DFT results

LiNbO3-type ZnGeO3 (R3c)
functional: r2SCAN shifted to the HSE06 gap
refractive index at long wavelengths: 1.97
electronic permittivity: 3.88
refractive index at 589 nm: 2.00
birefringence at long wavelengths: 0.025
birefringence at 589 nm: 0.024
Abbe number: 41

NpI2Br2 (P2/m)
functional: r2SCAN+rVV10 shifted to the HSE06 gap
refractive index at long wavelengths: 2.21
electronic permittivity: 4.89
refractive index at 589 nm: 2.77
birefringence at long wavelengths: 0.541
birefringence at 589 nm: 1.460
onset of direct absorption at 1 per μm: 1.87 eV

monoclinic CuCrTiS4 (P2)
functional: r2SCAN shifted to the HSE06 gap
refractive index at long wavelengths: 3.66
electronic permittivity: 13.4
refractive index at 589 nm: 3.80
birefringence at long wavelengths: 0.246
birefringence at 589 nm: 0.960
onset of direct absorption at 1 per μm: 1.15 eV

monoclinic Ag3RhF6 (C2/m)
functional: r2SCAN shifted to the HSE06 gap
refractive index at long wavelengths: 1.86
electronic permittivity: 3.46
refractive index at 589 nm: 1.91
birefringence at long wavelengths: 0.041
birefringence at 589 nm: 0.060
onset of direct absorption at 1 per μm: 3.38 eV

rhombohedral Ba8RhAs3Cl4 (R-3m)
functional: r2SCAN+rVV10 shifted to the HSE06 gap
refractive index at long wavelengths: 2.55
electronic permittivity: 6.48
refractive index at 589 nm: 3.64
birefringence at long wavelengths: 0.083
birefringence at 589 nm: 0.555
onset of direct absorption at 1 per μm: 2.02 eV

RhTeAt (C2/m)
functional: r2SCAN+rVV10 shifted to the HSE06 gap
refractive index at long wavelengths: 4.08
electronic permittivity: 16.7
refractive index at 589 nm: 3.63
birefringence at long wavelengths: 0.607
birefringence at 589 nm: 1.063
onset of direct absorption at 1 per μm: 0.84 eV

monoclinic K3VMo3O13·2H2O (C2/m)
functional: r2SCAN shifted to the HSE06 gap
refractive index at long wavelengths: 1.93
electronic permittivity: 3.74
refractive index at 589 nm: 1.99
birefringence at long wavelengths: 0.035
birefringence at 589 nm: 0.035
Abbe number: 25

AlOCl (Pmmn)
functional: r2SCAN+rVV10 shifted to the HSE06 gap
refractive index at long wavelengths: 1.74
electronic permittivity: 3.03
refractive index at 589 nm: 1.76
birefringence at long wavelengths: 0.112
birefringence at 589 nm: 0.118
Abbe number: 63

Ac2ZnCoO6 (Fm-3m)
functional: r2SCAN+U shifted to the HSE06 gap
refractive index at long wavelengths: 2.51
electronic permittivity: 6.29
refractive index at 589 nm: 2.76
onset of direct absorption at 1 per μm: 2.83 eV
calculated onset above band gap: 0.84 eV
onset of direct absorption at 10 per μm: 2.98 eV

monoclinic K3YIn2O6 (C2/m)
functional: r2SCAN shifted to the HSE06 gap
refractive index at long wavelengths: 1.85
electronic permittivity: 3.41
refractive index at 589 nm: 1.88
birefringence at long wavelengths: 0.070
birefringence at 589 nm: 0.077
Abbe number: 33

triclinic Nd2As4O9 (P-1)
functional: r2SCAN shifted to the HSE06 gap
refractive index at long wavelengths: 1.93
electronic permittivity: 3.74
refractive index at 589 nm: 1.98
birefringence at long wavelengths: 0.062
birefringence at 589 nm: 0.068
Abbe number: 31

monoclinic C8H18N2O4 (C2/m)
functional: r2SCAN+rVV10 shifted to the HSE06 gap
refractive index at long wavelengths: 1.56
electronic permittivity: 2.44
refractive index at 589 nm: 1.57
birefringence at long wavelengths: 0.119
birefringence at 589 nm: 0.126
Abbe number: 69

trigonal Na2SeF6 (P-31m)
functional: r2SCAN shifted to the HSE06 gap
refractive index at long wavelengths: 1.61
electronic permittivity: 2.58
refractive index at 589 nm: 1.63
birefringence at long wavelengths: 0.012
birefringence at 589 nm: 0.011
Abbe number: 31

tetragonal Na2CaFeO4 (I-4)
functional: r2SCAN+U shifted to the HSE06 gap
refractive index at long wavelengths: 1.89
electronic permittivity: 3.59
refractive index at 589 nm: 1.99
birefringence at long wavelengths: 0.261
birefringence at 589 nm: 0.324
Abbe number: 11

tetragonal LiNi6O6F (I4/mmm)
functional: r2SCAN+U shifted to the HSE06 gap
refractive index at long wavelengths: 2.08
electronic permittivity: 4.33
refractive index at 589 nm: 2.14
birefringence at long wavelengths: 0.050
birefringence at 589 nm: 0.057
Abbe number: 26

tetragonal CaSiN2 (I-42d)
functional: r2SCAN shifted to the HSE06 gap
refractive index at long wavelengths: 2.09
electronic permittivity: 4.35
refractive index at 589 nm: 2.13
birefringence at long wavelengths: 0.026
birefringence at 589 nm: 0.024
Abbe number: 34